Computed values

Task: estimate the HSE result for Nb on Hf's site next to interstitial N in monoclinic HfO2 [P21/c] (charge -1, spin 1/2, about C1 symmetry, nucleus: Hf with 7 O at 2.03 to 2.86 Å and 1 N at 2.18 Å, 3.53 Å from the atom with the most spin) (remark: hardly checked against measurements for such a metal; this charge is never the stable one; the isotropic part lacks core polarization).
Answer: ¹⁷⁷Hf principal hyperfine coupling constant (smallest in magnitude) 26.4 MHz, hafnium-177 hyperfine interaction tensor eigenvalue with the middle absolute value 27.3 MHz and largest-magnitude principal value of the ¹⁷⁷Hf hyperfine tensor 29.0 MHz